compound  symmetry  system  method  remark  result
gallium arsenide  -  complex of a gallium-on-arsenic antisite and hydrogen in an interstitial position (Ga_As–H_i), q = -1  DFT-r2SCAN  -  Bader charge on a single Ga atom at 0.8 Å from the defect centre 0.12 e; Bader charge on a single Ga atom at 2.3 Å from the defect centre 0.71 e; Bader charge on a single Ga atom at 2.4 Å from the defect centre 0.46 e; average partial charge from Bader analysis of 2 gallium atoms 2.8 Å away from the defect center 0.45 e; average partial charge from Bader analysis of 2 arsenic atoms 3.6 Å away from the defect center -0.67 e; average partial charge from Bader analysis of 2 arsenic atoms 3.7 Å away from the defect center -0.67 e
tantalum nitride  P-6m2  vacancy-mediated gallium diffusion, substituting for N, as a complex with a vacant N site  DFT-r2SCAN  -  QTAIM (Bader) net atomic charge of Ga at the saddle point -0.89 e; magnetic moment of Ga at the transition state 0.04 μ_B; defect relaxation volume in the saddle-point configuration 15.1 Å³; d_min(Ga-Ta) at the TS 2.32 angstrom; d_min(Ga-N) at the TS 2.96 angstrom
carbon  Fd-3m  Ga substituting for C at an intrinsic stacking fault (ISF) on (111), q = 0, impurity together with the carrier it contributes, as at high dopant concentration  r²SCAN (VASP)  -  Bader charge on Ga at the site closest to the fault plane 1.3 e; distance from Ga on the site closest to the fault plane to its nearest C neighbor 1.781 angstrom; off-center displacement of Ga at the site closest to the fault plane 0.02 angstrom; Q_Bader(Ga), far from the fault 1.3 e; minimum Ga–C distance far from the fault plane 1.777 angstrom; distance of the Ga atom from its ideal site in the bulk-like region far from the fault 0.02 angstrom
Ga substituted at the Ni position in non-crystalline Ni50Zr50  -  average over sites  DFT-r2SCAN  a learned potential made the glass  net atomic charge of Ga from Bader analysis -1.32 e; atomic volume of Ga from Bader analysis 21.2 Å³; Ga magnetic moment 0 μ_B; shortest Ga–X distance (X = any atom) 2.54 angstrom
wurtzite GaN  P63mc  P on N's site next to S on N's site, charge +1, atom: Ga with 2 N at 1.89 Å, 1 P at 2.18 Å and 1 S at 2.25 Å, 2.2 Å from the defect  DFT-r2SCAN  -  ground-state q_Bader(Ga) 1.35 e; Bader charge difference Δq of Ga (defective minus pristine crystal) -0.26 e
pristine In0.5Ga0.5As (110) facet  -  surface Ga atom (bonded to 3 As, and to O of the adsorbate; 0.6 Å below the adsorbate-free surface's top heavy atom) beside intact adsorbed H2O2, adsorption density 0.69 nm⁻²  r²SCAN on r²SCAN+rVV10 geometries  the alloy is an ordered stand-in; at best metastable, as a reacted form is lower  Bader atomic charge q(Ga) in the electronic ground state 0.82 e; final-state Bader charge of Ga, including the core-hole charge 0.77 e
one gallium atom on an unsupported 1T-HfSe2 monolayer with two selenium vacancies, one on each side, at the closest possible distance  -  as adsorbed  r²SCAN+rVV10  -  net atomic charge of Ga from Bader analysis -0.25 e; nearest-neighbour Ga–Se distance 2.63 angstrom; nearest-neighbour Ga–Hf distance 2.71 angstrom
gallium phosphide  -  antimony incorporated on the gallium sublattice (Sb_Ga), charge 0, atom: Ga with 4 P at 2.36 to 2.39 Å, 4.1 Å from the defect  DFT-r2SCAN  -  ground-state q_Bader(Ga) 0.80 e; Bader charge difference Δq of Ga (defective minus pristine crystal) 0.00 e
NbAl3  I4/mmm  Ga on Nb's site  DFT-r2SCAN  -  q_Bader(Ga) -0.69 e; local magnetic moment on Ga 0 μ_B; relaxation volume 4.8 Å³; shortest Ga-Al interatomic distance 2.73 angstrom